Relaxed structures from a DFT study of Na on Cd's site at the Te core of the 30° Shockley partial in CdTe (F-43m)

They can include metastable forms and reference structures, such as a clean host or a free molecule. Learned potentials proposed many of the starting structures, and made any amorphous part.

The defect in the dipole's cell (Cd287NaTe288, charge -1), relaxed in r2SCAN:
576
Lattice="24.8616 -22.7179 1.0841 23.4425 22.7179 -1.3517 0 0 18.5481" pbc="T T T"
Cd 33.181 11.874 -0.668
Te 30.522 10.886 -0.552
Cd 17.093 11.766 -0.555
Te 17.126 14.632 -0.553
Te 19.816 7.057 -0.491
Te 27.89 7.089 -0.455
Cd 30.544 8.063 -0.53
Te 22.48 10.845 -0.49
Cd 25.154 11.8 -0.49
Te 25.173 14.639 -0.465
Cd 19.818 15.557 -0.475
Cd 27.852 15.611 -0.508
Cd 27.959 4.259 -0.357
Cd 22.484 7.998 -0.45
Te 19.879 18.41 -0.393
Te 27.894 18.439 -0.422
Cd 22.578 19.372 -0.375
Te 30.879 -0.508 -0.129
Cd 17.422 0.398 -0.063
Cd 25.514 0.468 -0.134
Cd 33.488 0.516 -0.123
Te 20.356 -4.251 0.133
Cd 23.012 -3.308 0.064
Cd 31.1 -3.349 0.11
Te 36.617 -4.209 0.205
Te 17.769 -8.04 0.346
Cd 36.598 -7.1 0.323
Cd 15.037 -3.245 0.355
Cd 12.416 -7.063 0.612
Cd 39.327 -3.388 0.605
Te 9.74 -8.035 0.729
Te 12.389 -4.275 0.684
Cd 7.139 -3.289 0.853
Te 39.586 -0.506 0.907
Te 47.583 -0.501 0.852
Cd 44.941 0.465 0.911
Te 7.235 -0.47 0.985
Cd 4.611 0.494 1.09
Te 4.814 3.326 1.337
Cd 7.547 4.226 1.287
Cd 39.95 4.378 1.32
Te 7.664 7.096 1.434
Te 39.93 7.178 1.404
Cd 10.391 8.005 1.515
Cd 37.232 0.758 1.578
Te 37.249 3.513 1.639
Cd 34.539 8.134 1.624
Te 34.535 10.94 1.641
Cd 13.068 11.782 1.638
Te 15.773 7.043 1.722
Te 13.29 3.115 1.796
Te 31.904 7.116 1.785
Cd 18.437 7.977 1.818
Te 18.45 10.841 1.772
Te 26.507 10.866 1.828
Cd 21.127 11.776 1.827
Cd 29.176 11.835 1.771
Te 21.157 14.627 1.844
Te 29.185 14.661 1.804
Te 21.274 3.304 1.94
Cd 15.86 4.168 1.856
Cd 31.937 4.297 1.869
Te 23.863 7.08 1.876
Cd 26.527 8.031 1.861
Cd 23.841 15.582 1.857
Te 23.895 18.423 1.939
Cd 26.584 19.401 1.906
Te 29.315 3.294 1.968
Cd 23.932 4.24 1.971
Cd 13.74 0.329 2.125
Te 26.877 -0.491 2.193
Te 34.869 -0.503 2.208
Cd 21.498 0.476 2.18
Cd 29.521 0.469 2.173
Te 18.865 -0.484 2.253
Cd 24.393 -18.447 2.435
Te 24.383 -4.257 2.385
Te 32.493 -4.264 2.443
Cd 27.049 -3.325 2.375
Te 21.704 -19.424 2.509
Te 24.474 -15.61 2.522
Cd 27.169 -14.665 2.49
Te 27.18 -11.818 2.519
Cd 29.871 -10.893 2.534
Te 21.785 -8.029 2.542
Te 29.851 -8.038 2.494
Cd 24.456 -7.09 2.483
Cd 35.183 -3.375 2.488
Cd 19.003 -3.302 2.457
Cd 19.179 -14.619 2.617
Te 35.236 -11.837 2.633
Cd 21.826 -10.856 2.564
Cd 32.538 -7.129 2.55
Te 16.371 -4.292 2.636
Te 19.149 -11.803 2.664
Te 37.945 -8.05 2.657
Cd 16.422 -7.096 2.673
Cd 13.774 -10.847 2.845
Cd 40.641 -7.159 2.848
Te 13.754 -8.041 2.911
Te 40.696 -4.287 2.922
Cd 43.412 -3.37 3.011
Cd 11.132 -3.266 3.042
Cd 8.418 -7.077 3.059
Te 8.449 -4.265 3.151
Te 43.588 -0.52 3.219
Cd 40.98 0.512 3.232
Te 11.219 -0.471 3.317
Cd 8.611 0.551 3.262
Te 3.259 -0.479 3.399
Cd 0.616 0.477 3.45
Te 41.178 3.315 3.622
Te 8.974 3.362 3.616
Cd 38.592 8.121 3.735
Cd 11.786 4.16 3.898
Te 11.697 7.041 3.882
Te 35.905 7.214 3.933
Cd 35.853 4.421 3.969
Cd 14.394 7.931 4.032
Te 14.405 10.821 3.971
Cd 33.184 11.873 3.971
Cd 30.545 8.064 4.107
Te 22.485 10.856 4.15
Te 30.523 10.887 4.085
Cd 17.084 11.754 4.084
Cd 25.16 11.808 4.148
Te 17.121 14.622 4.086
Cd 27.858 15.619 4.13
Te 17.287 3.281 4.21
Te 33.287 3.319 4.195
Te 19.827 7.076 4.153
Te 27.891 7.09 4.181
Cd 22.496 8.011 4.192
Te 25.178 14.646 4.172
Cd 19.813 15.551 4.164
Te 19.876 18.405 4.245
Te 27.904 18.449 4.212
Te 25.312 3.3 4.301
Cd 19.935 4.23 4.275
Cd 27.959 4.259 4.278
Cd 22.574 19.369 4.265
Te 22.876 -0.481 4.504
Te 30.875 -0.506 4.508
Cd 25.521 0.471 4.5
Cd 33.485 0.515 4.514
Te 14.941 -0.527 4.617
Cd 17.556 0.471 4.597
Cd 28.379 -18.443 4.742
Te 28.421 -4.264 4.704
Cd 23.022 -3.309 4.699
Cd 31.097 -3.347 4.745
Te 25.682 -19.407 4.757
Cd 20.424 -18.437 4.835
Te 28.488 -15.598 4.812
Cd 23.156 -14.651 4.844
Cd 31.202 -14.684 4.827
Cd 25.837 -10.875 4.834
Te 25.808 -8.035 4.804
Cd 28.486 -7.109 4.804
Te 20.37 -4.261 4.772
Te 36.616 -4.212 4.842
Te 20.472 -15.61 4.927
Te 23.155 -11.817 4.879
Te 31.21 -11.822 4.86
Cd 33.908 -10.911 4.95
Te 33.91 -8.037 4.882
Cd 20.434 -7.083 4.864
Cd 17.807 -10.86 4.991
Te 17.774 -8.048 4.985
Cd 36.596 -7.102 4.959
Cd 15.042 -3.307 4.971
Te 15.125 -11.789 5.151
Cd 39.326 -3.389 5.241
Cd 12.423 -7.086 5.252
Te 9.741 -8.035 5.372
Te 12.4 -4.287 5.354
Cd 7.149 -3.275 5.473
Te 39.585 -0.508 5.542
Te 47.575 -0.504 5.492
Te 7.258 -0.445 5.582
Cd 44.934 0.465 5.551
Cd 4.62 0.503 5.714
Cd 12.459 0.304 5.828
Te 4.886 3.335 5.948
Cd 7.632 4.239 5.946
Cd 39.947 4.378 5.954
Te 39.93 7.178 6.04
Te 7.66 7.1 6.074
Cd 37.23 0.759 6.206
Te 13.044 3.152 6.245
Cd 10.389 7.947 6.22
Te 37.247 3.513 6.273
Cd 34.541 8.132 6.262
Te 34.538 10.938 6.279
Cd 13.062 11.777 6.276
Te 15.736 6.963 6.373
Te 31.904 7.117 6.423
Te 18.431 10.808 6.408
Cd 29.177 11.834 6.409
Te 29.182 14.66 6.442
Cd 15.747 4.059 6.462
Cd 31.937 4.299 6.505
Te 23.87 7.083 6.515
Cd 18.401 7.938 6.458
Cd 26.533 8.034 6.499
Te 26.509 10.867 6.466
Cd 21.109 11.759 6.465
Te 21.151 14.614 6.482
Cd 23.834 15.576 6.494
Cd 26.587 19.402 6.539
Te 21.31 3.297 6.607
Te 29.315 3.295 6.604
Cd 23.961 4.245 6.621
Te 23.897 18.419 6.575
Te 26.877 -0.49 6.83
Te 34.869 -0.504 6.842
Cd 21.535 0.465 6.822
Cd 29.521 0.47 6.812
Te 18.906 -0.488 6.912
Te 24.385 -4.255 7.025
Cd 27.051 -3.324 7.013
Te 21.697 -19.425 7.149
Cd 24.383 -18.444 7.079
Cd 27.159 -14.656 7.127
Te 29.848 -8.034 7.129
Cd 24.455 -7.089 7.12
Te 32.491 -4.26 7.079
Cd 35.183 -3.375 7.124
Cd 19.001 -3.311 7.083
Te 24.467 -15.607 7.159
Te 27.172 -11.811 7.156
Cd 21.826 -10.855 7.201
Cd 29.863 -10.888 7.169
Te 21.785 -8.029 7.182
Cd 32.534 -7.123 7.185
Cd 19.178 -14.619 7.254
Te 35.243 -11.884 7.27
Te 19.15 -11.805 7.302
Te 37.94 -8.058 7.293
Cd 16.43 -7.091 7.308
Te 16.373 -4.292 7.283
Cd 13.778 -10.847 7.484
Cd 40.637 -7.165 7.485
Te 13.762 -8.043 7.554
Te 40.692 -4.293 7.559
Cd 43.407 -3.374 7.648
Cd 8.411 -7.072 7.698
Cd 11.089 -3.219 7.671
Te 8.426 -4.261 7.786
Te 43.581 -0.524 7.857
Cd 8.641 0.432 7.909
Cd 40.975 0.512 7.866
Te 3.268 -0.475 8.021
Cd 0.622 0.48 8.078
Te 11.228 -0.492 8.173
Te 8.92 3.287 8.29
Te 41.17 3.315 8.258
Cd 38.594 8.12 8.374
Cd 11.695 4.031 8.549
Te 11.701 6.953 8.548
Cd 35.854 4.421 8.605
Te 35.906 7.214 8.572
Te 14.397 10.808 8.606
Cd 33.184 11.874 8.606
Cd 14.375 7.923 8.673
Cd 30.546 8.064 8.745
Te 30.524 10.887 8.722
Cd 17.079 11.744 8.72
Te 17.117 14.613 8.721
Te 17.213 3.224 8.81
Te 33.286 3.322 8.833
Te 19.812 7.055 8.785
Te 27.893 7.09 8.82
Cd 22.484 7.997 8.825
Te 22.477 10.844 8.785
Cd 25.151 11.801 8.784
Te 25.173 14.64 8.809
Cd 19.809 15.547 8.799
Cd 27.852 15.615 8.767
Te 27.898 18.445 8.85
Te 25.326 3.297 8.949
Cd 19.857 4.202 8.885
Cd 27.97 4.261 8.92
Te 19.873 18.401 8.88
Cd 22.571 19.368 8.896
Te 14.868 -0.563 8.98
Te 30.878 -0.505 9.146
Cd 25.529 0.468 9.144
Cd 33.486 0.519 9.146
Te 22.886 -0.485 9.157
Cd 17.45 0.37 9.231
Cd 28.414 -18.446 9.347
Te 28.423 -4.262 9.342
Cd 23.022 -3.314 9.341
Te 25.706 -19.404 9.38
Te 28.483 -15.599 9.441
Te 25.807 -8.031 9.442
Cd 28.486 -7.107 9.442
Te 20.367 -4.258 9.41
Cd 31.098 -3.346 9.384
Cd 20.413 -18.435 9.471
Cd 31.188 -14.674 9.468
Cd 23.153 -14.647 9.482
Te 23.153 -11.814 9.518
Te 31.208 -11.815 9.491
Cd 25.833 -10.87 9.474
Te 33.909 -8.037 9.511
Cd 20.435 -7.079 9.505
Te 36.617 -4.213 9.478
Te 20.469 -15.609 9.566
Cd 17.808 -10.861 9.63
Cd 33.908 -10.909 9.568
Te 17.776 -8.049 9.623
Cd 36.597 -7.104 9.597
Cd 15.05 -3.248 9.636
Te 15.127 -11.791 9.79
Cd 12.424 -7.074 9.89
Cd 39.327 -3.392 9.88
Te 9.744 -8.035 10.003
Te 12.404 -4.284 9.97
Cd 7.14 -3.274 10.123
Te 47.575 -0.504 10.118
Te 39.589 -0.51 10.18
Te 7.227 -0.446 10.242
Cd 44.934 0.464 10.184
Cd 4.594 0.503 10.357
Te 4.86 3.336 10.585
Cd 7.595 4.25 10.6
Cd 39.949 4.377 10.596
Te 7.649 7.11 10.704
Te 39.93 7.177 10.68
Cd 37.234 0.757 10.843
Cd 10.373 7.975 10.833
Te 13.122 3.175 10.884
Te 37.249 3.511 10.91
Cd 34.541 8.134 10.901
Te 34.536 10.94 10.916
Cd 13.067 11.773 10.918
Te 15.756 7.029 11.015
Te 18.438 10.827 11.047
Cd 29.175 11.835 11.045
Cd 15.777 4.155 11.075
Cd 31.942 4.298 11.147
Te 31.905 7.117 11.061
Cd 18.431 7.963 11.098
Cd 26.527 8.031 11.135
Te 26.506 10.865 11.101
Cd 21.117 11.768 11.101
Te 21.151 14.62 11.117
Te 29.183 14.661 11.078
Cd 23.834 15.578 11.13
Te 21.283 3.298 11.216
Te 29.32 3.295 11.247
Cd 23.939 4.24 11.247
Te 23.862 7.079 11.15
Te 23.888 18.419 11.21
Cd 26.577 19.4 11.174
Cd 13.591 0.309 11.276
Te 18.884 -0.493 11.539
Te 26.883 -0.491 11.473
Te 34.87 -0.501 11.477
Cd 21.513 0.47 11.455
Cd 29.526 0.47 11.452
Cd 24.38 -18.442 11.692
Te 24.387 -4.258 11.665
Te 32.493 -4.261 11.715
Cd 19.011 -3.312 11.732
Cd 27.052 -3.326 11.653
Te 21.695 -19.425 11.777
Te 24.468 -15.606 11.792
Cd 27.16 -14.654 11.762
Te 27.173 -11.809 11.791
Cd 21.826 -10.856 11.843
Cd 29.864 -10.885 11.806
Te 21.787 -8.03 11.821
Te 29.849 -8.032 11.766
Cd 24.457 -7.091 11.762
Cd 32.536 -7.126 11.82
Cd 35.184 -3.373 11.76
Cd 19.178 -14.619 11.894
Te 35.239 -11.865 11.893
Te 19.15 -11.805 11.942
Te 37.942 -8.061 11.929
Cd 16.427 -7.103 11.947
Te 16.38 -4.3 11.911
Cd 13.777 -10.85 12.122
Cd 40.639 -7.167 12.122
Te 13.758 -8.045 12.19
Te 40.695 -4.295 12.196
Cd 8.416 -7.075 12.33
Cd 43.411 -3.374 12.285
Cd 11.127 -3.268 12.314
Te 8.443 -4.263 12.418
Te 43.589 -0.523 12.495
Cd 40.981 0.509 12.503
Cd 8.583 0.553 12.542
Te 11.186 -0.474 12.611
Te 3.246 -0.48 12.659
Cd 0.605 0.477 12.714
Te 41.178 3.313 12.896
Te 8.941 3.359 12.921
Cd 38.592 8.119 13.012
Cd 11.747 4.165 13.151
Cd 35.859 4.419 13.244
Te 11.688 7.048 13.171
Te 35.905 7.213 13.209
Cd 33.182 11.876 13.244
Cd 14.386 7.932 13.339
Te 14.403 10.821 13.25
Te 17.238 3.276 13.421
Te 19.818 7.069 13.429
Cd 30.544 8.064 13.381
Te 22.48 10.849 13.422
Te 30.523 10.887 13.358
Cd 17.083 11.752 13.364
Cd 25.154 11.802 13.421
Te 17.121 14.62 13.36
Te 25.171 14.64 13.445
Cd 19.813 15.55 13.439
Cd 27.85 15.611 13.403
Te 33.291 3.319 13.472
Cd 19.891 4.219 13.522
Te 27.891 7.089 13.454
Cd 22.488 8.004 13.465
Te 19.876 18.404 13.519
Te 27.888 18.44 13.482
Cd 22.574 19.369 13.538
Te 25.313 3.298 13.578
Cd 27.959 4.259 13.554
Te 14.909 -0.528 13.778
Te 22.877 -0.482 13.785
Te 30.879 -0.506 13.786
Cd 25.522 0.47 13.778
Cd 33.489 0.514 13.788
Cd 17.514 0.466 13.854
Te 25.669 -19.406 14.007
Cd 28.359 -18.434 13.965
Te 28.424 -4.264 13.981
Cd 23.023 -3.31 13.978
Cd 31.1 -3.347 14.02
Cd 20.423 -18.437 14.109
Te 28.485 -15.591 14.074
Cd 23.157 -14.651 14.12
Cd 31.196 -14.67 14.116
Te 31.209 -11.811 14.126
Cd 25.838 -10.875 14.115
Te 25.809 -8.035 14.083
Te 33.911 -8.035 14.146
Cd 20.435 -7.083 14.143
Cd 28.488 -7.11 14.082
Te 20.372 -4.262 14.053
Te 36.617 -4.21 14.113
Te 20.472 -15.611 14.203
Te 23.156 -11.817 14.157
Cd 33.91 -10.909 14.207
Cd 36.597 -7.101 14.23
Cd 15.029 -3.292 14.227
Cd 17.807 -10.86 14.269
Te 17.775 -8.048 14.263
Te 15.126 -11.791 14.428
Cd 12.421 -7.081 14.526
Cd 39.327 -3.389 14.513
Te 9.739 -8.033 14.643
Te 12.394 -4.284 14.627
Cd 7.132 -3.291 14.743
Te 7.224 -0.469 14.839
Te 39.588 -0.507 14.817
Te 47.58 -0.504 14.766
Cd 44.939 0.465 14.824
Cd 4.6 0.5 14.982
Cd 12.515 0.378 15.1
Te 4.797 3.333 15.189
Cd 7.522 4.246 15.224
Cd 39.953 4.377 15.23
Te 7.664 7.111 15.339
Te 39.932 7.177 15.316
Te 13.031 3.174 15.426
Cd 37.233 0.758 15.484
Cd 10.4 7.976 15.535
Cd 34.539 8.134 15.536
Te 37.252 3.512 15.55
Te 34.536 10.94 15.552
Cd 13.061 11.789 15.555
Cd 15.694 4.036 15.687
Te 15.735 6.96 15.658
Te 31.903 7.116 15.697
Cd 18.39 7.937 15.737
Te 18.436 10.809 15.684
Te 26.507 10.865 15.738
Cd 21.111 11.76 15.739
Cd 29.175 11.833 15.682
Te 29.18 14.658 15.714
Cd 31.938 4.297 15.781
Te 23.867 7.08 15.787
Cd 26.53 8.031 15.772
Te 21.152 14.614 15.755
Cd 23.835 15.577 15.768
Te 23.896 18.419 15.849
Cd 26.587 19.4 15.815
Te 21.286 3.3 15.858
Te 29.315 3.295 15.88
Cd 23.94 4.242 15.886
Te 26.875 -0.49 16.109
Te 34.872 -0.504 16.118
Cd 21.511 0.471 16.088
Cd 29.519 0.47 16.088
Te 18.879 -0.478 16.171
Cd 24.389 -18.445 16.346
Te 24.385 -4.256 16.304
Cd 27.051 -3.325 16.29
Te 21.701 -19.424 16.419
Te 24.472 -15.609 16.432
Cd 27.167 -14.663 16.404
Te 27.179 -11.817 16.431
Cd 29.87 -10.891 16.449
Te 29.852 -8.036 16.405
Cd 24.456 -7.09 16.399
Te 32.494 -4.262 16.352
Cd 35.185 -3.376 16.398
Cd 18.988 -3.3 16.353
Cd 19.18 -14.619 16.532
Te 35.239 -11.854 16.532
Cd 21.828 -10.856 16.48
Te 21.786 -8.029 16.461
Cd 32.538 -7.126 16.456
Te 16.359 -4.28 16.544
Te 19.151 -11.804 16.58
Te 37.943 -8.046 16.565
Cd 16.422 -7.079 16.577
Cd 13.775 -10.845 16.758
Te 13.758 -8.04 16.828
Cd 40.64 -7.158 16.758
Te 40.695 -4.286 16.832
Cd 43.411 -3.37 16.922
Cd 11.077 -3.186 16.932
Cd 8.409 -7.07 16.971
Te 8.421 -4.262 17.056
Te 43.586 -0.52 17.132
Cd 40.979 0.513 17.144
Cd 8.588 0.451 17.166
Te 3.271 -0.479 17.302
Te 11.196 -0.464 17.397
Cd 0.628 0.477 17.356
Te 8.739 3.254 17.513
Te 41.179 3.316 17.534
Cd 38.593 8.121 17.647
Te 11.709 7.004 17.818
Te 35.905 7.214 17.844
Cd 35.855 4.42 17.881
Cd 14.343 7.958 17.938
Te 14.415 10.844 17.879
Na 11.639 3.915 17.964
Te 17.2 3.245 18.063
Te 33.288 3.319 18.107
Cd 19.843 4.201 18.146
Te 25.313 3.298 18.215
Te 14.843 -0.556 18.286
Te 22.867 -0.479 18.425
Cd 28.401 -18.453 18.63
Te 28.424 -4.265 18.617
Te 25.692 -19.406 18.657
Cd 20.424 -18.437 18.748
Te 28.493 -15.605 18.717
Cd 31.205 -14.686 18.746
Te 25.811 -8.036 18.718
Cd 28.49 -7.111 18.718
Te 20.474 -15.611 18.84
Cd 23.159 -14.652 18.758
Te 23.158 -11.818 18.793
Te 31.215 -11.821 18.768
Cd 25.841 -10.877 18.75
Cd 33.912 -10.904 18.843
Te 33.911 -8.03 18.786
Cd 20.429 -7.073 18.778
Cd 17.805 -10.853 18.903
Te 15.125 -11.789 19.063
